Compound & Space group & Functional & Result & expt. \\
\hline
cubic Al4Cu3O12Zr & Im-3 & r2SCAN & density 5.46 g/cm3; energy above the lowest-energy combination of other phases 62 meV/atom; cohesive energy per atom 5.68 eV/atom; electronic DOS g(E_F) 0.65 per eV per atom & - \\
cubic BeCu2Zn & Fm-3m & r2SCAN & density 7.51 g/cm3; energy above the lowest-energy combination of other phases 69 meV/atom; cohesive energy per atom 3.31 eV/atom; electronic DOS g(E_F) 0.24 per eV per atom & - \\
tetragonal AlCo2Ga & P4/mmm & r2SCAN & density 7.75 g/cm3; energy above the lowest-energy combination of other phases -1 meV/atom; cohesive energy per atom 4.34 eV/atom; electronic DOS g(E_F) 0.29 per eV per atom & - \\
orthorhombic BaBiCs & Pnma & r2SCAN+rVV10 & density 5.38 g/cm3; energy above the lowest-energy combination of other phases -40 meV/atom; cohesive energy per atom 2.78 eV/atom & - \\
monoclinic Ag2Hg2Mn & C2/m & r2SCAN & density 11.31 g/cm3; cohesive energy per atom 1.89 eV/atom; electronic DOS g(E_F) 0.35 per eV per atom & - \\
rhombohedral InNaS2 & R-3m & r2SCAN & density 3.99 g/cm3; energy above the lowest-energy combination of other phases -72 meV/atom; cohesive energy per atom 3.45 eV/atom & - \\
KMnO4 & Pnma & r2SCAN & density 2.80 g/cm3; energy above the lowest-energy combination of other phases 23 meV/atom; cohesive energy per atom 4.13 eV/atom & density = 2.703 g/cm³ (orthorhombic, H0_2), cohesive energy = 2203.8 kJ/mol, or 3.8068 eV per atom (298 K) \\
monoclinic C7Nb10 & C2/m & r2SCAN & density 7.60 g/cm3; energy above the lowest-energy combination of other phases 46 meV/atom; cohesive energy per atom 7.53 eV/atom; electronic DOS g(E_F) 0.34 per eV per atom & - \\
tetragonal Li2S4SiSr & I-42m & PBE & density 2.58 g/cm3; energy above the lowest-energy combination of other phases -41 meV/atom; cohesive energy per atom 4.09 eV/atom & density = 2.661 g/cm³ (tetragonal, X-ray density) \\
ScTi2B6 & P6/mmm & PBE & density 4.21 g/cm3; energy above the lowest-energy combination of other phases -4 meV/atom; cohesive energy per atom 6.79 eV/atom; electronic DOS g(E_F) 0.19 per eV per atom & - \\
B2F4 & P21/c & optB86b-vdW & density 2.02 g/cm3; energy above the lowest-energy combination of other phases 121 meV/atom & density = 1.92 g/cm³ (monoclinic, calculated from crystal structure) \\
cubic ReTa3 & Pm-3n & r2SCAN & density 17.56 g/cm3; cohesive energy per atom 8.08 eV/atom; electronic DOS g(E_F) 0.752 per eV per atom & - \\